Calculations on thermal atomic layer deposition of TiSi2 from TiI4 and then SiH2I2 on the silicon-terminated C54-TiSi2(111) surface (doses: 10 Pa for 2 s then 100 Pa for 10 s, with 5 s purges) with a mean-field microkinetic model on r2SCAN+rVV10//rev-vdW-DF2 (worse than guessing on published processes) (remark: this model missed its lab check; saturation is unsure, as dense layers rebuild the surface; no growth of TiSi2; that may be false, as this functional puts deposition too far uphill) yield a net growth per cycle of silicon at a deposition temperature of 100 °C of 0.00 atoms/nm², a net growth per cycle of titanium at a deposition temperature of 100 °C of 0.00 atoms/nm², a net growth per cycle of silicon at a deposition temperature of 200 °C of 0.00 atoms/nm², a net growth per cycle of titanium at a deposition temperature of 200 °C of 0.00 atoms/nm², a net growth per cycle of silicon at a deposition temperature of 300 °C of 0.00 atoms/nm² and a net growth per cycle of titanium at a deposition temperature of 300 °C of 0.00 atoms/nm².